Simulation summary

I bound to the Hf vacancy in HfN (Fm-3m, no. 225) (I neighboring 6 N and 12 Hf, vacancy creation included, reference states: I2(g) for added I, elemental hafnium for removed Hf) was studied in r²SCAN (remark: not checked against measurements), where its solution energy without ZPE correction equals 8.54 eV and its solution energy E_sol including zero-point energy equals 8.56 eV.
Within PBEsol on r²SCAN geometries, interstitial Cu in RuSi (Pm-3m) (remark: not checked against measurements) is found to have a heat of solution of Cu from bulk copper of 6.28 eV.
A hafnium-on-silicon substitution in Ti5Si3 (P6_3/mcm, no. 193) was studied in r²SCAN (remark: not checked against measurements), where its solution energy of Hf relative to bulk Hf and bulk Si equals 4.16 eV.
One H2O molecule in Na2Si2O5 (amorphous) (lowest-energy site in one cell, centered 2.28 Å from the nearest atom of the pristine glass, shortest contact H–O 1.58 Å) was studied in rev-vdW-DF2 on r²SCAN+rVV10 geometries (remark: not checked against measurements; a learned potential made the glass; bonds of the glass change; for the intact gas, which may also react with the glass), where its solution energy E_sol (gas-phase reference, negative = bound) equals -1.01 eV.
Within r²SCAN+rVV10 on r²SCAN geometries, an extra Ni atom in amorphous SiOₓ with x = 1.75 (charge -1, Fermi level at mid-gap, mean over cells' lowest sites) (remark: not checked against measurements; the glass is a bond-switching model) is found to have an insertion energy relative to bulk Ni of 3.39 eV and an insertion energy relative to an isolated Ni atom of -1.46 eV.
Within r²SCAN, a tin-on-tantalum substitution in Ta5N6 (P6_3/mcm, no. 193) (lowest-energy inequivalent site) (remark: not checked against measurements; the ideal crystal is unstable in this method) is found to have a solution energy of Sn relative to bulk Sn and bulk Ta of 4.35 eV.
A manganese-on-nickel substitution in Ni3Si (Pm-3m, no. 221) (chemical potentials bounded by the elemental phases or spontaneous vacancy formation, competing compounds not considered) was studied in RPBE on r²SCAN geometries (remark: not checked against measurements), where its dissolution energy of Mn from bulk Mn (Ni-rich) equals 0.28 eV and its dissolution energy of Mn from bulk Mn (Si-rich) equals -0.29 eV.
Within PBEsol on r²SCAN geometries, Mn_i in amorphous Si2N2O (q = +2, EF = Eg/2 above the VBM, average of the lowest-energy sites of all cells) (remark: not checked against measurements; a learned potential made the glass; the guest binds to a flaw of the glass in some cells) is found to have an insertion energy relative to bulk Mn of 2.51 eV and an insertion energy relative to an isolated Mn atom of -2.05 eV.
Interstitial Ir in MoN (Pnma) was studied in PBEsol on r²SCAN geometries (remark: not checked against measurements; the perfect host can distort, which makes this less sure), where its heat of solution of Ir from bulk iridium equals 8.13 eV.
Sc on Ir's site in IrO2 (P42/mnm) (rich limits set by the pure elements or spontaneous vacancies, ignoring other compounds) was studied in RPBE on r²SCAN geometries (remark: not checked against measurements), where its dissolution energy of Sc from bulk Sc (Ir-rich) equals -6.65 eV and its dissolution energy of Sc from bulk Sc (O-rich) equals -8.47 eV.
Within PBEsol on r²SCAN geometries, an osmium interstitial in NbB2 (P6/mmm, no. 191) (remark: not checked against measurements; it pushes an atom of B off its site) is found to have a heat of solution of Os from bulk osmium of 7.76 eV.
Within optB86b-vdW on r²SCAN geometries, an iron interstitial in Ta2C (P-3m1, no. 164) (remark: not checked against measurements) is found to have a heat of solution of Fe from bulk iron of 4.07 eV.
A chlorine interstitial in ZrB2 (P6/mmm, no. 191) (ground-state site, Cl–B coordination number 2, chlorine uptake from HCl with H2 evolution) was studied in RPBE on rescaled r²SCAN geometries (remark: not checked against measurements), where its solution energy without ZPE correction equals 12.00 eV and its dissolution energy with r2SCAN zero-point correction equals 12.05 eV.
A beryllium-on-silicon substitution in ZrSi2 (Cmcm, no. 63) (most stable of the symmetry-inequivalent sites, chemical-potential limits from the pure elements or the onset of spontaneous vacancies, other compounds neglected) was studied in RPBE on r²SCAN geometries (remark: not checked against measurements), where its dissolution energy of Be from bulk Be (Zr-rich) equals -0.83 eV and its dissolution energy of Be from bulk Be (Si-rich) equals 0.00 eV.
P trapped at a vacancy of Al in TiAl3 (I4/mmm) (the lowest of the inequivalent Al sites, P next to 4 Ti and 8 Al, including the vacancy's formation, P taken from P2 gas, removed Al referred to the pure element) was studied in PBEsol on rescaled r²SCAN geometries (remark: not checked against measurements), where its solution energy without ZPE correction equals -1.84 eV and its dissolution energy with r2SCAN zero-point correction equals -1.82 eV.
Within PBEsol on r²SCAN geometries, an extra Zr atom in amorphous Ta4N (relaxed from the largest voids, mean over sites) (remark: not checked against measurements; a learned potential made the glass) is found to have an insertion energy relative to bulk Zr of 0.21 eV.
Within r²SCAN, a tin-on-titanium substitution in Ti3SiC2 (P6_3/mmc, no. 194) (lowest-energy inequivalent site) (remark: not checked against measurements) is found to have a solution energy of Sn relative to bulk Sn and bulk Ti of 4.91 eV.
Nb_i in amorphous Cu50Zr50 (initially placed in the largest voids and relaxed, averaged over sites) was studied in r²SCAN (remark: not checked against measurements; a learned potential made the glass), where its insertion energy relative to bulk Nb equals 1.04 eV.
Within PBEsol on rescaled r²SCAN geometries, a phosphorus interstitial in Al (Fm-3m, no. 225) (preferred site, P adjacent to 6 Al, host Al shifted off lattice positions, P from PH3 with H2 evolution) (remark: not checked against measurements) is found to have a solution energy without ZPE correction of 2.12 eV and a dissolution energy with r2SCAN zero-point correction of 1.94 eV.
A chlorine interstitial in Ti (P6_3/mmc, no. 194) (ground-state site, Cl–Ti coordination number 6, chlorine uptake from HCl with H2 evolution) was studied in r²SCAN+rVV10 on rescaled r²SCAN geometries (remark: not checked against measurements), where its solution energy without ZPE correction equals 0.13 eV and its dissolution energy with r2SCAN zero-point correction equals 0.14 eV.
Within rev-vdW-DF2 on r²SCAN+rVV10 geometries, one Ne atom in GeSe2 (amorphous) (lowest-energy site in one cell, centered 3.33 Å from the nearest atom of the pristine glass, shortest contact Ne–Se 3.34 Å) (remark: not checked against measurements; a learned potential made the glass) is found to have a solution energy E_sol (gas-phase reference, negative = bound) of -0.07 eV.
an extra Ni atom in amorphous La2Si2O7 (charge -1, Fermi level at mid-gap, mean over cells' lowest sites) was studied in DD-PBE0 on r²SCAN geometries (remark: not checked against measurements; a learned potential made the glass), where its insertion energy relative to an isolated Ni atom equals 0.14 eV.
A zirconium-on-molybdenum substitution in Mo3Si (Pm-3n, no. 223) was studied in optB86b-vdW on r²SCAN geometries (remark: not checked against measurements), where its solution energy of Zr relative to bulk Zr and bulk Mo equals -0.15 eV.
Within r²SCAN+rVV10 on rescaled r²SCAN geometries, He bound to the Ni vacancy in Ni3Al (Pm-3m, no. 221) (He with 4 Al and 8 Ni neighbors, including vacancy formation, chemical potentials from gaseous He and pure Ni) (remark: not checked against measurements; run without spin, though r2SCAN would give the crystal moments) is found to have a solution energy without ZPE correction of 3.81 eV and a dissolution energy with r2SCAN zero-point correction of 3.90 eV.